DFT results

MACE-MPA-0 (machine-learned potential) predicts that ordered Mg$_{0.5}$Zn$_{0.5}$O (Ima2) (+2.25% axial strain along [010] at fixed cross-section) has an E(ε) − E(0) of 3.676 meV/atom and an axial stress under uniaxial loading (tensile positive) of 4.176 GPa.
SCAN predicts that GePd$_6$Si$_2$ (P-6) (-1% strain applied along the [0001] axis) has an E(ε) − E(0) of 0.347 meV/atom and an axial stress under uniaxial loading (tensile positive) of -0.727 GPa.
GGA-PBEsol gives MoO$_9$W$_2$ (Cmmm) (biaxially strained by -3% in the (100) plane) an E(ε) − E(0) of 45.17 meV/atom and an average in-plane stress (tensile positive) of -16.80 GPa.
MACE-MPA-0+D3(BJ) (machine-learned potential) gives ordered As$_2$S$_{1.5}$Se$_{1.5}$ (Cm) (biaxially strained by -2.25% in the (100) plane) an E(ε) − E(0) of 5.211 meV/atom and an average in-plane stress (tensile positive) of -1.647 GPa.
EAM (force field) gives Ru (biaxially strained by -3.6% in the (11-20) plane) an E(ε) − E(0) of 84.21 meV/atom and an average in-plane stress (tensile positive) of -23.84 GPa.
GGA-PBE gives Al$_2$LuO$_6$Y (R32) (biaxially strained by +2% in the (0001) plane) (remark: doubtful) an E(ε) − E(0) of 11.59 meV/atom.
GGA-PBE predicts that N$_7$Sc$_6$Y (C2/m) (+2% (010) biaxial strain, out-of-plane dimension fixed) has an E(ε) − E(0) of 13.47 meV/atom and an average in-plane stress (tensile positive) of 8.605 GPa.
GGA-PBE predicts that CdMg$_2$O$_4$Zn (P3m1) (biaxially strained by +1.2% in the (11-20) plane) has an E(ε) − E(0) of 1.828 meV/atom and an average in-plane stress (tensile positive) of 1.971 GPa.
GGA-PBE gives Hf$_2$O$_6$PbSr (Pmm2) (+3% (001) biaxial strain, out-of-plane dimension fixed) (remark: doubtful) an E(ε) − E(0) of 25.59 meV/atom.
EAM (force field) predicts that Fe$_2$Ni$_3$Pt$_3$ (P4mm) (+1% strain applied along the [001] axis) has an E(ε) − E(0) of 0.162 meV/atom and an axial stress under uniaxial loading (tensile positive) of 0.433 GPa.
PET-MAD-S 1.6 (machine-learned potential) gives ordered Hf$_{0.75}$Zr$_{0.25}$O$_2$ (Pmm2) (biaxially strained by +0.8% in the (100) plane) an E(ε) − E(0) of 1.410 meV/atom and an average in-plane stress (tensile positive) of 2.426 GPa.
SevenNet-0 (machine-learned potential) gives ordered Hf$_{0.25}$Zr$_{0.75}$O$_2$ (I-42m) (-3.6% (001) biaxial strain, out-of-plane dimension fixed) an E(ε) − E(0) of 50.41 meV/atom and an average in-plane stress (tensile positive) of -19.75 GPa.
PET-MAD-S 1.6 (machine-learned potential) gives a sheet of PtPdSe2S2 (+1.6% biaxial strain in its plane) an E(ε) − E(0) of 6.036 meV/atom and an average in-plane stress σ$_{2D}$ (+ tensile, − compressive) of 2.240 N/m.
PW91 gives rock-salt AgBr (+1% (111) biaxial strain, out-of-plane dimension fixed) an E(ε) − E(0) of 1.183 meV/atom and an average in-plane stress (tensile positive) of 0.817 GPa.
MACE-MPA-0 (machine-learned potential) gives a sheet of AlBrCuP (in-plane ε$_{xx}$ = ε$_{yy}$ = +0.5%) an E(ε) − E(0) of 0.177 meV/atom and an average in-plane stress σ$_{2D}$ (+ tensile, − compressive) of 0.171 N/m.
GGA-PBEsol predicts that perovskite KZnF<sub>3</sub> (-1% [001] uniaxial strain) has an E(ε) − E(0) of 0.614 meV/atom and an axial stress under uniaxial loading (tensile positive) of -1.147 GPa.
r²SCAN gives NbSi$_4$W (Amm2) (biaxially strained by -1.2% in the (010) plane) (remark: doubtful) an E(ε) − E(0) of 4.722 meV/atom.
PET-OMat-S (machine-learned potential) predicts that a sheet of BiSe$_4$Ta (in-plane uniaxial ε = +0.5%, ⊥ shortest lattice translation) has an E(ε) − E(0) of 0.138 meV/atom and an in-plane uniaxial stress (+ tensile, − compressive) of 0.212 N/m.
GGA-PBE gives AsNb$_2$O$_{10}$Sb (Pm) (+3.6% (001) biaxial strain, out-of-plane dimension fixed) an E(ε) − E(0) of 33.40 meV/atom and an average in-plane stress (tensile positive) of 10.67 GPa.
revTPSS predicts that tetragonal O$_3$PbTi (biaxially strained by -0.8% in the (001) plane) has an E(ε) − E(0) of 1.604 meV/atom and an average in-plane stress (tensile positive) of -2.277 GPa.
r²SCAN predicts that Al$_4$Cu$_{15}$ (P4/mmm) (biaxially strained by -3% in the (001) plane) (remark: doubtful) has an E(ε) − E(0) of 12.13 meV/atom.
MACE-MPA-0 (machine-learned potential) predicts that OP$_2$Si$_2$ (Cmc2$_1$) (biaxially strained by +2% in the (001) plane) has an E(ε) − E(0) of 5.826 meV/atom and an average in-plane stress (tensile positive) of 2.326 GPa.
PET-OMAD-S (machine-learned potential) gives O$_2$Si (P6$_4$22) (+0.5% strain applied along the [11-20] axis) an E(ε) − E(0) of 0.128 meV/atom and an axial stress under uniaxial loading (tensile positive) of 0.599 GPa.
GGA-PBEsol gives Al$_4$MgO$_8$Zn (F-43m) (biaxially strained by -0.75% in the (111) plane) an E(ε) − E(0) of 1.605 meV/atom and an average in-plane stress (tensile positive) of -3.317 GPa.
rigid-ion Morse (force field) predicts that O$_6$SnSr$_2$Ti (I4/m) (+3% axial strain along [001] at fixed cross-section) (remark: doubtful) has an E(ε) − E(0) of 8.489 meV/atom and an axial stress under uniaxial loading (tensile positive) of 6.731 GPa.
PET-OMat-S (machine-learned potential) predicts that AuCuSn$_2$ (P3m1) (+1% strain applied along the [0001] axis) has an E(ε) − E(0) of 0.608 meV/atom and an axial stress under uniaxial loading (tensile positive) of 0.868 GPa.
r²SCAN gives ordered Ga$_{0.75}$Al$_{0.25}$N (P3m1) (biaxially strained by +2% in the (0001) plane) an E(ε) − E(0) of 12.27 meV/atom and an average in-plane stress (tensile positive) of 8.536 GPa.
GGA-PBEsol predicts that Ba$_2$CaO$_6$W (Fm-3m) (biaxially strained by +0.8% in the (001) plane) has an E(ε) − E(0) of 1.380 meV/atom and an average in-plane stress (tensile positive) of 2.112 GPa.
GGA-PBE gives InP3O9 (Cc) (+1.6% biaxial strain in the (001) plane, other dimensions held) an E(ε) − E(0) of 2.241 meV/atom and an average in-plane stress (tensile positive) of 2.064 GPa.
GGA-PBEsol predicts that BiCoZr (F-43m) (-0.5% strain applied along the [001] axis) has an E(ε) − E(0) of 0.364 meV/atom and an axial stress under uniaxial loading (tensile positive) of -1.176 GPa.
SevenNet-0 (machine-learned potential) predicts that ZrVN2 (Pmmm) (+1.12% shear strain between [001] and [010]) has an E(ε) − E(0) of 0.186 meV/atom and a shear stress σ$_s$ of 0.493 GPa.
REBO (force field) predicts that a sheet of MoS2 (+0.5% uniaxial strain in its plane, at right angles to a shortest lattice vector) has an E(ε) − E(0) of 0.317 meV/atom and an in-plane uniaxial stress (+ tensile, − compressive) of 0.702 N/m.